DFT results

With r2SCAN, we obtain for Mg2AuGa2 (C2/m) a lattice parameter along the a axis of 9.874 Å, a b-axis length of 3.610 Å and a c of 11.16 Å. With rMGGAC, we obtain for the (110) surface of MgLa2Al (Fm-3m) (13.5 Å film) an electronic DOS in a window of about ±0.2 eV centered on the Fermi energy of 0.786 states/eV per atom. With HSE06, we obtain for a Sb-on-Se substitution (SbSe) in a sheet of BiSeBr (1 of 12 replaced) (remark: doubtful) an E_vac − E_CBM of 5.96 eV. Calculations on a neutral Na-on-Sn antisite (NaSn) in Na2MnSnBr6 (R3) (cell size N_atoms = 40) with r2SCAN+rVV10 yield a net magnetic moment of the simulation cell (spin only) of 19 Bohr magnetons and a largest on-site spin moment of 4.529 Bohr magnetons. Calculations on a (110) film of PbSbO2I (about 11 Å thick (on the ordered crystal's own axes)) with HISS yield a valence band maximum below the vacuum level of 6.75 eV. With LDA, we obtain for ordered Ge0.75Si0.25 (P21/m) a calculated electronic gap between occupied and empty levels of 0.066 eV. With r2SCAN+SOC, we obtain for a neutral missing Cu atom (VCu) in HfPd2Cu (P4/mmm) (32-atom supercell, elemental reference states) (remark: doubtful: it includes the strain energy of another functional's geometry) a ΔEf of 0.77 eV. With r2SCAN, we obtain for La2Zn2In3 (P21/m) (remark: doubtful: the average over energy may be far from the value at the Fermi level itself, and can even change the other way) an electronic DOS in a window of about ±0.4 eV centered on the Fermi energy of 0.412 states/eV per atom. Calculations on Au3Mg4 (Fmmm) with PBEsol yield a volume per atom of 18.2 Å^3/atom. Calculations on AgAl3As2Se2 (P-4m2) with HSE06 yield a calculated largest energy gap near the Fermi level of 2.093 eV and a calculated electronic gap between occupied and empty levels of 2.093 eV. With HSE06, we obtain for a S-on-O substitution (SO) (next to 2 B) in okayamalite (Ca2B2SiO7) (1 of 28 replaced) (remark: doubtful: it includes the strain energy of another functional's geometry) a ΔE_sub of 6.40 eV. Calculations on I substituting for Br in a sheet of C3NH5Br (1 in 4) with HSE06 yield a calculated largest energy gap near the Fermi level of 4.533 eV and a calculated electronic gap between occupied and empty levels of 4.533 eV. With PBEsol, we obtain for Fe4Pd3Pt2 (Imm2) a total magnetic moment per atom of 1.45 Bohr magnetons per atom. Calculations on Si substituting for P in Ga4PAs3 (P-4m2) (1 in 4) with PBEsol yield a ΔE_sub of 1.46 eV. With BEEF-vdW, we obtain for a neutral Sc vacancy in ScZnGaAl (Pmmm) (32-atom cell) an electronic DOS in a window of about ±0.4 eV centered on the Fermi energy of 0.393 states/eV per atom. Calculations on the (110) surface of Ta4Ru3Al (P4/mmm) (film 6.3 angstroms in thickness) with PBEsol yield an electron work function of 4.49 eV. With vdW-DF2, we obtain for an Ir-on-Co substitution (IrCo) in Sc4CoAl3 (P4/mmm) (1 of 4 replaced) (remark: doubtful: it includes the strain energy of another functional's geometry) a ΔE_sub of -1.49 eV. With HSE06, we obtain for the (110) surface of NaAlF4 (Cmcm) (film 3.5 angstroms in thickness) a calculated energy band gap of 8.18 eV. Calculations on Ni2CuIn2 (P3m1) with PBEsol yield an electronic DOS in a window of about ±0.2 eV centered on the Fermi energy of 0.576 states/eV per atom, a shear modulus (VRH average) of 38.69 GPa, a Hill Young's modulus EH of 105.0 GPa, a single-crystal elastic constant C11 of 184.7 GPa, a single-crystal elastic constant C12 of 114.0 GPa and a single-crystal elastic constant C13 of 66.77 GPa. With HSE06, we obtain for an As-on-O substitution (AsO) (site 5 of 5) in BaIrO3 (C2/c) (1 of 18 replaced) (remark: doubtful: it includes the strain energy of another functional's geometry) a ΔE_sub of 4.17 eV. With r2SCAN+SOC, we obtain for V15Rh (Pm-3m) an electronic DOS in a window of about ±0.4 eV centered on the Fermi energy of 1.385 states/eV per atom. Calculations on an Al-on-Si substitution (AlSi) in WMn2Si (P4/mmm) (1 of 8 replaced) with r2SCAN (remark: doubtful) yield a net magnetic moment of the simulation cell (spin only) of 0.326 Bohr magnetons and a largest on-site spin moment of 0.031 Bohr magnetons. With HSE06, we obtain for the (001) surface of LaRhIn2 (Cmcm) (film 7.9 angstroms in thickness) a calculated energy band gap of 0.00 eV. With HSEsol, we obtain for the (100) surface of Ti2In5 (P4/mbm) (film 9.9 angstroms in thickness) an electron work function of 3.97 eV.